ωB97M(2) with measured sublimation enthalpies gives the reaction Rh(acac)3(g) + 3 AlH3(N(CH3)3)(g) → Rh(s) + 3 AlH2(acac)(g) + 3 N(CH3)3(g) + 3/2 H2(g) (acac: acetylacetonate) (remark: the same calculation in ωB97M-V missed its lab check) a Δ_rH(298 K) of -4.01 eV.
RPBE ΔSCF on r²SCAN+rVV10 geometries gives a C atom (in C10H8Co; bonded to 2 C and Co, and to 2 Co of the surface; one of 2 alike) of reacted CoCp2 (split into C10H8Co (on Co) and 2 × H (on Co)) on Co(0001) (clean surface) (at a coverage of 1.19/nm²) (remark: its lab check passed, but had no case like this; other products may be lower) an E_B(C 1s) (E_F = 0, calibrated to one experimental line) of 284.21 eV.